Simulation summary

[DD-PBE0 on HSE06 geometries] zinc-blende SiGe (space group F-43m, #216), Ni substitutional on Si (Ni_Si), an ordered alloy, charge -2, spin 1, about C3v symmetry, nucleus: Si with 4 Ge at 2.40 Å, 7.84 Å from the atom with the most spin, mean of 6 alike (remark: the isotropic part lacks core polarization): ²⁹Si isotropic hyperfine coupling constant = -4.33 MHz, b(²⁹Si) (A∥ = a + 2b) = -0.76 MHz
[r²SCAN] amorphous In-Ga-Zn-O (In:Ga:Zn = 2:1:1), O atom (bonded to 2 In, 1 Ga and 1 Zn; 3.88 Å from the defect) at interstitial H (charge -1; as H on metal; nearest metals In at 1.8 Å, Ga at 1.9 Å, Ga at 2.7 Å, Ga at 3.2 Å and In at 3.2 Å) (remark: such values missed their lab check; a learned potential made the glass; the structure isn't a minimum in HSE06; usually not the lowest form at this charge; includes a lasting rearrangement of the glass): ¹⁷O QCC (C_Q) = 2.41 MHz, quadrupolar asymmetry parameter ηQ = 0.09
[rev-vdW-DF2] Si (001) (2×1 phase, H-capped elsewhere), band of the Ge-Si stretch of SiH3 bonded to Ge (mixed with the motion of the slab's own bonds; one mode per cell) at the reacting site after the step SiH3CH3(g) → SiH3* + CH3* (at the two atoms of one dimer (bare Si and bare Ge)), cell area 2.4 nm² (remark: the product may have lower forms; less sure, as it couples to atoms that were held): vibrational frequency in the harmonic approximation = 344 cm-1
[rev-vdW-DF2] reaction Hf(CH3O)(MeCp)2(CH3)(NH3)* → Hf(CH3O)(MeCp)2(CH3)* + NH3* on Hf/N-terminated HfN(100) (remark: this method puts whole depositions too far uphill): reaction energy with each species adsorbed separately = -0.26 eV
[GGA-PBEsol] cubic cobalt (space group Fm-3m, #225), In impurity on the (111) surface, vicinal (332) face without reconstruction, 11.3 Å terraces separated by close-packed B ledges (triangular microfacets), one ledge-attached In adatom per 7.3 Å of ledge: height relative to the unrelaxed step edge = 0.22 Å, signed horizontal distance from the ideal, unrelaxed step edge (downhill positive) = 2.30 Å, shortest In-Co interatomic distance = 2.64 Å
[HSE] 3C-gallium phosphide, vacancy–N complex (Vac_Ga–N_P), charge -2, spin 1/2, about C1 symmetry, nucleus: P with 3 Ga at 2.33 to 2.37 Å, 3.44 Å from the atom with the most spin (remark: the isotropic part lacks core polarization): A_iso(³¹P) = 451 MHz, ³¹P dipolar HFC A_dip (A∥ = A_iso + 2A_dip) = 89.1 MHz
[GGA-PBEsol] a 4-atom Mg cluster on bare tetragonal W2N(001), of the β-Mo2N type, lowest flat-lying form (remark: the surface is metastable, as it has a lower form): min. d(Mg–Mg), intracluster = 3.12 Å, shortest interatomic distance to N in the surface = 2.13 Å, Bader charge transfer from the cluster to the support (positive when the cluster loses electrons) = 4.39 e, cluster net spin magnetic moment from Hirshfeld analysis = 0.0 μB, adhesion energy of the cluster to the support, without cluster relaxation energy (positive = attractive) = 8.83 eV
[harmonic transition-state theory on r2SCAN+rVV10//rev-vdW-DF2] reaction (CH3)2NNH2* → N(CH3)2* + NH2* on Mo(110) precovered with 4.5 N(CH3)2 per nm², surface cell area 1.12 nm² (remark: the same calculation in rev-vdW-DF2 missed its lab check on clean surfaces' barriers; the layer rearranges into a higher form than its reference, and a lower one may exist; any barrier to entering the layer is left out; only an estimate, as no saddle converged; may be too fast, as any rise to the separated fragments isn't counted): base-10 logarithm of the reaction probability per incident gas molecule at 300 °C, if not blocked by the layer = -4.4